First-principles data

[RPBE] diffusion of N along the fcc Ir Σ5 (310)[001] symmetric tilt GB (remark: the same calculation in r2SCAN missed its lab check): interstitial N migration energy along [001] = 0.82 eV, interstitial N migration energy along [1-30] = 0.88 eV
[RPBE//r²SCAN+rVV10] fivefold-coordinated site on the α-AlF₃ (01-12) surface, reaction Al* + 3 F* + H2O(g) → Al vacancy + AlF2(OH)(g) + HF(g) at a top Al atom (originally bonded to 5 F), 1.92 nm² surface cell (remark: r2SCAN+rVV10 missed its lab check on which materials etch): energy change of the overall reaction per etched atom = 3.69 eV
[PBEsol + transition-state theory with r²SCAN vibrations] Si adatom on MoSi₂(112) (C11b phase, Si-terminated), top atoms rearranged into the most stable geometry found in the bulk-terminated surface cell (remark: the same calculation in r2SCAN missed its lab check on pure metals' adatoms; a lower path may exist; may depend on the cell's size; this form of the face wouldn't be stable in equilibrium): log10 of the single-defect diffusivity in the [11-1] direction in cm² s⁻¹ at 300 °C = -9.8
[r²SCAN+rVV10] single Sn adatom at a densely packed step edge of Mo(110) (remark: the slab's magnetism may be an artefact): ΔE(terrace → step foot) = -0.751 eV
[r²SCAN+rVV10] amorphous Y2Si2O7, one triplet O2 molecule, at one cell's bottleneck, in a ring of 2 Y, 3 Si and 5 O atoms, centred 1.28 Å from the nearest atom of the undisturbed glass, closest contact O to O 2.30 Å (remark: a learned potential made the glass; bonds of the glass change; the search can miss sites where the gas takes an electron or reacts; the gas is partly an ion, which semilocal DFT favours; a lower path may be missing): diffusion jump length λ = 5.1 Å, max net atomic shift over the hop (glass atoms only) = 0.7 Å, single-hop migration barrier from the shallower site (coarser settings) = 1.23 eV, migration energy E_m for that individual jump from its deeper side, computed with coarser settings = 1.38 eV
[HSE06] ordered Hf₀.₅Zr₀.₅O₂ in Pc, pair made of an aluminum atom occupying a zirconium lattice site and an aluminum atom occupying a zirconium lattice site (AlZr–AlZr), polar orthorhombic phase, Hf and Zr in alternate (001) planes, charge -1, spin 1/2, about C1 symmetry, nucleus: Hf with 7 O at 2.03 to 2.32 Å, 2.21 Å from the atom with the most spin (remark: this charge is never the stable one; the isotropic part lacks core polarization): smallest-magnitude principal value of the ¹⁷⁷Hf hyperfine tensor = -11.0 MHz, ¹⁷⁷Hf HFC principal value A_ii (second largest in magnitude) = -11.6 MHz, ¹⁷⁷Hf A-tensor eigenvalue of largest magnitude = -12.5 MHz
[DD-PBE0 on HSE06 geometries] monoclinic HfO2 in P21/c, Mg on Hf's site next to Zr on Hf's site, charge -1, spin 1/2, about C1 symmetry, nucleus: O with 2 Hf at 2.16 to 2.23 Å and 1 Mg at 2.17 Å, with the most spin (remark: this charge is never the stable one): ¹⁷O isotropic hyperfine coupling constant = -42.1 MHz, anisotropic part b of the ¹⁷O hyperfine interaction (A∥ = a_iso + 2b) = -125 MHz, oxygen-17 quadrupole coupling constant (QCC) = -14.8 MHz, net spin within the atom's Voronoi cell = 0.854 electrons
[DD-r²SCAN] beta-Ga₂O₃ in C2/m, pair made of an indium atom occupying a gallium lattice site and an oxygen vacancy (InGa–VO), lowest-energy configuration for each charge state (remark: the pair may not be bound; not checked against measurements): minimum principal component of the elastic dipole tensor, charge state +2, Fermi level at the valence band maximum (positive for expansion) = 9.8 eV, P_2 (principal elastic dipole components ordered P_1 ≤ P_2 ≤ P_3, positive = expansive), q = +2, E_F = E_VBM = 16.7 eV, largest elastic dipole eigenvalue at charge +2, Fermi energy at the valence-band maximum (positive if the lattice expands) = 19.9 eV
[r2SCAN] rhombohedral perovskite AlLaO₃, pair made of a magnesium atom occupying an aluminum lattice site and a nitrogen atom occupying an oxygen lattice site (MgAl–NO), charge +2, C1 symmetry, atom: the defect's N, with 2 O, 1 Al and 2 La as neighbours: largest principal self-force constant with all other atoms frozen = 27.2 eV/Å², on-site force constant along the intermediate principal axis (all other atoms fixed) = 20.7 eV/Å², minimum principal value of the onsite force-constant tensor Φ_ii (all other atoms clamped) = 14.2 eV/Å²
[PBEsol ΔSCF on r²SCAN+rVV10 geometries] hydroxylated m-ZrO₂(-111) at a bridging OH coverage of 4.5 nm⁻², surface Zr atom (bonded to 6 O, and to Cl of the adsorbate; 1.5 Å below the adsorbate-free surface's top heavy atom) beside reacted SOCl2 (split into OS (on O and Zr), HCl (with H from the slab, on Zr) and Cl (on Zr)), surface coverage 0.75 nm⁻² (remark: its lab check passed, but had no case like this; other products may be lower; less sure for a transition metal in a compound): zirconium 3d5/2 core-electron binding energy shift (ΔCEBE) from the same level in the substrate = 0.15 eV
[PBEsol on HSE06 geometries] A-type La₂O₃, cobalt atom occupying a lanthanum lattice site (CoLa), charge +2, spin 3, about Cs symmetry, nucleus: O with 1 Co at 1.79 Å and 3 La at 2.61 to 2.77 Å, 1.79 Å from the atom with the most spin (remark: a lower, rearranged state exists; not a gapped ground state in this method): ¹⁷O isotropic hyperfine coupling constant = -7.99 MHz, anisotropic part b of the ¹⁷O hyperfine interaction (A∥ = a_iso + 2b) = 1.46 MHz, oxygen-17 quadrupole coupling constant (QCC) = 1.98 MHz, net spin within the atom's Voronoi cell = 0.470 electrons
[r2SCAN] amorphous phase of In-Ga-Zn-O with 3:2:1 cation stoichiometry, In atom (bonded to 6 O; 3.74 Å from the defect) at an O vacancy holding one H (charge -1; as H on metal; the missing O was bonded to 2 In, 1 Ga and 1 Zn; nearest metals Ga at 2.1 Å, In at 2.1 Å, Zn at 2.5 Å, In at 2.5 Å and In at 3.6 Å) (remark: not checked against measurements; a learned potential made the glass; metals trap two of the electrons, and in HSE06 such forms are almost never as stable as charge +1; includes a lasting rearrangement of the glass; without the cell's charged background, about 0.2 eV higher per unit of positive charge; with the core hole its sign may differ): initial-state In 1s core-level shift (CLS) from the mean In binding energy in the defect-free film = -0.53 eV, initial-state ΔBE(In 1s) vs. the same atom without the defect = -0.20 eV